DFT results

LiMoOsAl [F-43m], (110) surface, 4.3 Å film | r2SCAN | surface energy σ: 2.28 J m-2
monoclinic Ga$_2$BP$_3$(010) surface [Cm, No. 8], 16.3 Å film | PBEsol | surface energy σ: 0.93 J m-2
tetragonal ordered MgSe$_{0.5}$S$_{0.5}$ [P$\bar{4}$m2, No. 115] | PET-OMat-S (machine-learned potential) | atomic volume: 25.0 A^3/atom
Sc5Al3 [I4/mmm] | PET-OMat-S (machine-learned potential) (remark: without LO-TO splitting) | highest Γ-point phonon frequency: 283 cm-1
Pt5Se8Te2 [P-3m1], neutral Pt interstitial, 45-atom cell | r2SCAN+D3(BJ) | density of electronic states g(E) within roughly 0.4 eV on either side of the Fermi level: 0.289 states/eV per atom
Heusler NbNi2Ga [Fm-3m], (110) surface, 4.2 Å film | LDA | density of electronic states g(E) within roughly 0.2 eV on either side of the Fermi level: 0.893 states/eV per atom
MAX-phase Ti$_2$GaN | WC+SOC | density of electronic states g(E) within roughly 0.4 eV on either side of the Fermi level: 0.435 states/eV per atom
cubic WMn$_2$Ga(110) surface [Fm$\bar{3}$m, No. 225], 8.3 Å film | PBEsol | mean nearest-neighbour (NN) spacing: 2.481 angstrom | extent of the slab's atomic coordinates along the surface normal: 6.680 angstrom | min. internuclear distance: 2.438 angstrom
tetragonal AcOBr [P4/nmm, No. 129], neutral interstitial Ac (Ac$_\text{i}$), 24-atom cell | mTASK | calculated widest gap in the density of states around E$_F$: 4.154 eV | calculated energy separation between the highest filled and lowest empty states: 0.353 eV
orthorhombic La$_2$PdCu$_3$Sn$_4$ [C222, No. 21], Ge dopant on a Sn site (GeSn) (site 2 of 3), 1 in 12 | PBEsol | energy of substitution: 0.00 eV
orthorhombic Sn$_5$Ge$_9$ [Imm2, No. 44], Si dopant on a Ge site (SiGe) (site 7 of 9), 1 in 18 | LDA | density of electronic states g(E) within roughly 0.4 eV on either side of the Fermi level: 0.091 states/eV per atom
Hf3AuN [#221], neutral vacancy on the Au sublattice, 40-atom cell, from the pure elements | r2SCAN+D3(BJ)-ATM | ΔE$_f$: 4.68 eV
monoclinic ordered Cd$_{0.25}$Zn$_{0.75}$S$_{0.5}$Se$_{0.5}$ [Cm, No. 8] | Stillinger-Weber (force field) | Voigt–Reuss–Hill shear modulus: 35.18 GPa | VRH Young's modulus: 90.98 GPa | VRH Poisson's ratio: 0.293 | longitudinal wave speed c$_L$ in a polycrystal: 4.964 km s⁻¹ | transverse wave speed c$_T$ in a polycrystalline solid: 2.686 km s⁻¹ | Debye temperature from elastic wave velocities: 315.7 K
Ta2Nb [I4/mmm], (100) surface, 8.2 Å film | vdW-DF-cx | density of electronic states g(E) within roughly 0.2 eV on either side of the Fermi level: 0.872 states/eV per atom
monoclinic NbCuTe$_2$(010) surface [P2$_1$/m, No. 11], 5.7 Å film | r2SCAN | mean nearest-neighbour (NN) spacing: 2.566 angstrom | extent of the slab's atomic coordinates along the surface normal: 4.711 angstrom | min. internuclear distance: 2.464 angstrom
MgV$_5$Ru$_6$, (001)-oriented film, about 13 Å thick ({110} on the underlying cubic axes) | HSE06 | density of electronic states g(E) within roughly 0.2 eV on either side of the Fermi level: 0.542 states/eV per atom
monoclinic ordered Ga$_{0.7}$Al$_{0.3}$ [C2/m, No. 12] | PBEsol | a: 15.30 angstrom | lattice constant b: 3.929 angstrom | lattice parameter c: 5.888 angstrom | D$_{calc}$: 5.526 g/cm3 | mean nearest-neighbour (NN) spacing: 2.808 angstrom | conventional-cell β: 104.9 degrees
In3AlO6 [P-6m2] | HSE06 | enthalpy of formation: -1.91 eV/atom
LaYNi2Ge4 [Amm2], (110) surface, 7.4 Å film | HSE06 | density of electronic states g(E) within roughly 0.2 eV on either side of the Fermi level: 0.370 states/eV per atom
monoclinic Mo$_5$Ge$_3$ [C2/c, No. 15], Bi dopant on a Ge site (BiGe) (next to 10 Mo), 1 in 12 | r2SCAN+SOC | density of electronic states g(E) within roughly 0.4 eV on either side of the Fermi level: 0.686 states/eV per atom
rhombohedral BaIr(11$\bar{2}$0) surface [R$\bar{3}$m, No. 166], 6.5 Å film | PBEsol | mean nearest-neighbour (NN) spacing: 2.792 angstrom | extent of the slab's atomic coordinates along the surface normal: 4.696 angstrom | min. internuclear distance: 2.358 angstrom
rhombohedral Li$_2$CaAg$_2$As$_2$(11$\bar{2}$0) surface [R$\bar{3}$m, No. 166], 11.0 Å film | PET-OMAD-S (machine-learned potential) | surface energy σ: 0.84 J m-2
orthorhombic ordered Ba$_{0.5}$Sr$_{0.5}$PbO$_2$ [Cmmm, No. 65] | MACE-MPA-0 (machine-learned potential) | Debye temperature from elastic wave velocities: 274.2 K
orthorhombic MnAu$_{14}$Ge [Amm2, No. 38], neutral vacancy on the Au sublattice (VAu) (site 6 of 7), 32-atom cell | HSE06 | density of electronic states g(E) within roughly 0.4 eV on either side of the Fermi level: 0.297 states/eV per atom | spin polarization near the Fermi level: -3.50 % | total spin magnetic moment of the cell: 8.729 μB | largest local magnetic moment (spin contribution): 4.554 μB
Hf2Se3 [C2/c], (010) surface, 5.6 Å film | PBEsol | surface energy σ: 0.83 J m-2
L21 MnPd$_2$In(110) surface, 4.5 Å film | SevenNet-0 (machine-learned potential) | surface energy σ: 0.94 J m-2
triclinic Pt$_3$PdNi$_7$ [P1, No. 1], neutral vacancy on the Pt sublattice (VPt) (site 2 of 3), 33-atom cell, from the pure elements | r2SCAN | ΔE$_f$: 1.65 eV
rhombohedral NaBiZr$_2$O$_6$ [R3, No. 146], N dopant on an O site (NO) (4-fold site), 1 in 18 | HSE06 | calculated widest gap in the density of states around E$_F$: 2.209 eV | calculated energy separation between the highest filled and lowest empty states: 2.209 eV | total spin magnetic moment of the cell: 1 μB | largest local magnetic moment (spin contribution): 0.759 μB
VCo7 [P-6m2], neutral V-on-Co antisite (site 2 of 3), 24-atom cell | PBEsol (remark: doubtful) | density of electronic states g(E) within roughly 0.4 eV on either side of the Fermi level: 1.184 states/eV per atom | spin polarization near the Fermi level: -12.34 % | total spin magnetic moment of the cell: 16.62 μB | largest local magnetic moment (spin contribution): 1.413 μB
triclinic Ta$_2$AgF$_{12}$ [P$\bar{1}$, No. 2], 2D slab, 1 layer | HSE06+D3(BJ) | density of electronic states g(E) within roughly 0.2 eV on either side of the Fermi level: 0.371 states/eV per atom
CdI2-type SiS2 [P-3m1], sheet, 3 layers | PBEsol | direction-averaged hole mass m$_h$ (harmonic mean): 0.329 m0
rhombohedral KNa$_2$BiBr$_6$ [R3, No. 146], neutral vacancy on the Na sublattice (VNa) (site 2 of 2), 30-atom cell, from the pure elements | PBEsol | ΔE$_f$: 4.09 eV